DFT results

Compound & Symmetry & System & experiment & Method & Remark & Result \\
\hline
CaMg$_2$AsN & C2/m & - & - & LDA & - & directionally averaged hole effective mass (harmonic mean) 0.316 m_e \\
LaYNb2O8 & C2 & - & - & PBEsol & - & directionally averaged hole effective mass (harmonic mean) 1.797 m_e \\
NaLiTaNbO$_6$ & R3 & - & - & PBEsol & - & directionally averaged hole effective mass (harmonic mean) 2.858 m_e \\
Be$_3$Zn$_3$S$_4$Se$_2$ & Cm & - & - & PBEsol & - & directionally averaged hole effective mass (harmonic mean) 0.402 m_e \\
MoSeTe & P$\bar{3}$m1 & freestanding sheet, 3 ML & - & PBE+D3(BJ) & - & directionally averaged hole effective mass (harmonic mean) 0.762 m_e \\
BaSrS3 & I41md & - & - & r²SCAN & - & directionally averaged hole effective mass (harmonic mean) 1.070 m_e; ΔE$_{mix}$ vs. I41md Ba$_2$S$_3$ and I41md Sr$_2$S$_3$ 23.72 meV per atom \\
Sn$_3$SiSSe$_7$ & P1 & - & - & r2SCAN+D3(BJ) & doubtful & directionally averaged hole effective mass (harmonic mean) 0.651 m_e \\
HfSiN2O & Cm & - & - & PBE & doubtful & directionally averaged hole effective mass (harmonic mean) 1.458 m_e \\
Mg$_3$Cd$_3$Se$_5$S & P31m & - & - & PBE & - & directionally averaged hole effective mass (harmonic mean) 0.368 m_e; ΔE$_{mix}$ vs. P3m1 MgCdS$_2$ and P3m1 MgCdSe$_2$ -0.908 meV per atom \\
Al$_4$N$_3$F$_3$ & C2 & - & - & PBEsol & - & directionally averaged hole effective mass (harmonic mean) 1.925 m_e \\
Au$_6$AsPS$_6$ & R3 & - & - & PBE+D3 & - & directionally averaged hole effective mass (harmonic mean) 0.960 m_e \\
InAl3O6 & R3 & - & - & PBEsol & - & directionally averaged hole effective mass (harmonic mean) 2.117 m_e \\
Cd3SSeTe & #44 & - & - & PBE+D3 & - & directionally averaged hole effective mass (harmonic mean) 0.180 m_e \\
ordered WS$_{1.5}$Se$_{0.5}$ & Cm & freestanding sheet, 3 ML & - & r2SCAN+rVV10 & - & directionally averaged hole effective mass (harmonic mean) 0.852 m_e \\
MgZnAl$_4$O$_8$ & F$\bar{4}$3m & - & - & PBEsol & doubtful & directionally averaged hole effective mass (harmonic mean) 1.070 m_e \\
W2Se3S & Cm & sheet, 2 layers & - & GLLB-SC & doubtful & directionally averaged hole effective mass (harmonic mean) 1.093 m_e \\
3R-MoS2 & R3m & sheet, 4 layers & - & r2SCAN+D3(BJ)-ATM & - & directionally averaged hole effective mass (harmonic mean) 0.808 m_e \\
Cd$_3$MgZn$_2$S$_4$Se$_2$ & P3m1 & - & - & PBE & - & directionally averaged hole effective mass (harmonic mean) 0.388 m_e; ΔE$_{mix}$ vs. P3m1 Cd$_3$Zn$_3$S$_4$Se$_2$ and P3m1 Cd$_3$Mg$_3$S$_4$Se$_2$ 12.96 meV per atom \\
Cs$_2$Pd$_2$PtSe$_4$ & Fmmm & - & - & r²SCAN & doubtful & directionally averaged hole effective mass (harmonic mean) 2.840 m_e \\
InGaSeTe & R3m & - & - & SCAN & - & directionally averaged hole effective mass (harmonic mean) 0.176 m_e \\
SnGeSiN$_4$ & P2$_1$/m & - & - & PBE+D3(BJ) & - & directionally averaged hole effective mass (harmonic mean) 1.542 m_e \\
BiSbSTe$_2$ & C2/m & - & - & LDA & - & directionally averaged hole effective mass (harmonic mean) 0.394 m_e \\
CsRb$_3$Li$_2$In$_2$Cl$_{12}$ & R3m & - & - & PBEsol & - & directionally averaged hole effective mass (harmonic mean) 1.508 m_e; ΔE$_{mix}$ vs. R$\bar{3}$m Cs$_2$LiInCl$_6$ and R$\bar{3}$m Rb$_2$LiInCl$_6$ 0.583 meV per atom \\
ScAlO$_3$ & R3c & - & ScAlO3 (perovskite, Pnma): shear modulus 140 GPa (isotropic aggregate value) & PBEsol & - & directionally averaged hole effective mass (harmonic mean) 1.085 m_e; shear modulus (VRH average) 103.3 GPa; isotropic Young's modulus in the Voigt–Reuss–Hill (VRH) scheme 262.3 GPa; maximum phonon frequency at Γ (simulation cell) 697.2 cm⁻¹; ΔE$_{mix}$ vs. R$\bar{3}$c Sc$_2$O$_3$ and R$\bar{3}$c Al$_2$O$_3$ 29.21 meV per atom; VRH Poisson's ratio 0.270 \\